Computed values

AlN(10$\bar{1}$0) (initially clean) + 6.5 HF(ads) per nm² (0.93 nm² cell) was studied in r2SCAN+rVV10 (remark: from a provisional projection), where its ⟨ICOHP⟩ of H–N bonds, added H bound to 1 N equals -8.63 eV and its mean H-N bond order (ICOBI) for added H bonded to 1 N equals 0.83.